First-principles data

Compound	Case	Functional	Remark	Absolute Γ-point VBM position (referenced to the vacuum above) [eV]	Layer-resolved VBM weight (layer 1, numbered bottom to top) [%]	Layer-resolved VBM weight (layer 2, numbered bottom to top) [%]	Energy of the conduction band bottom at K with the top-side vacuum level set to zero [eV]	Projected weight of the lowest-energy conduction band state on layer 1 from the bottom [%]	Projected weight of the lowest-energy conduction band state on layer 2 from the bottom [%]
double-layer WSi2N4 with no interlayer rotation and AbBcBbA BcCaCcB stacking order	+4% equibiaxial strain, bottom-up stacking notation, uppercase anions	HSE06 on r2SCAN+rVV10 geometries	not checked against measurements	-5.025	98	2	-3.499	0.00	100